- tetragonal Ga3As2Sb (space group I-4m2): PET-OMAD-S (machine-learned potential) second-order elastic constant C44 44.31 GPa, Poisson's ratio (Hill) 0.253, theoretical Vickers hardness (Hv, empirical model) 5.116 GPa, longitudinal sound speed in the polycrystalline material 4.346 km s⁻¹, transverse wave speed cT in a polycrystalline solid 2.501 km s⁻¹, Debye temperature ΘD from the average sound velocity 284.4 K
- Na4LiF5 (space group I4/mmm), +1% biaxial strain in the (001) plane: DFT (PBE) average volume per atom 12.4 A^3/atom
- orthorhombic Zr2TiVC4 (space group Pmmm), +2% uniaxial strain along [100]: DFT (PBE) electronic DOS in a window of about ±0.2 eV centered on the Fermi energy 0.324 states/eV per atom, strain-induced change in total energy 5.503 meV/atom, tension-positive uniaxial stress 7.709 GPa
- hcp Ag, -1% uniaxial strain along [0001]: DFT (PBE) (remark: without LO-TO splitting) top zone-centre optical mode 165 cm-1
- rhombohedral Sc2Te3 (space group R-3m): DFT-LDA heat of formation -1.23 eV atom⁻¹
- orthorhombic MgSnSeTe (space group Ima2): DFT (r2SCAN) directional harmonic mean hole mass ⟨1/mh*⟩⁻¹ 0.274 m0
- monoclinic WPt2Te6 (space group C2/m): r2SCAN+rVV10 (remark: doubtful: it includes the strain energy of another functional's geometry) heat of formation -0.15 eV atom⁻¹
- trigonal BVC2 (space group P3m1): DFT (PBE) heat of formation 0.40 eV atom⁻¹
- ScAlN2 (space group R3m): PET-OMat-S (machine-learned potential) heat of formation -1.44 eV atom⁻¹
- SbI3, nanosheet: DFT-LDA electron affinity 4.08 eV
- Hf2ZrTi3H6 (space group Pm), +2.4% uniaxial strain along [001]: DFT (PBEsol) electronic DOS in a window of about ±0.4 eV centered on the Fermi energy 0.603 states/eV per atom
- Zr2CS MAX phase (space group P63/mmc): DFT (PBE) electronic DOS in a window of about ±0.2 eV centered on the Fermi energy 0.196 states/eV per atom
- PtNi4CuAl6 (space group Pm): PET-OMat-S (machine-learned potential) heat of formation -0.64 eV atom⁻¹
- monoclinic NaOH (space group P21/m), -2% uniaxial strain along [100]: DFT (PBE) (remark: without LO-TO splitting) top zone-centre optical mode 3718 cm-1
- rhombohedral ordered ZnS0.8Se0.2 (space group R3m): MACE-MPA-0 (machine-learned potential) heat of formation -0.79 eV atom⁻¹
- hexagonal WReS2Se2 (space group P-6m2), at 6 GPa: SCAN magnetization M 0.11 Bohr magnetons per atom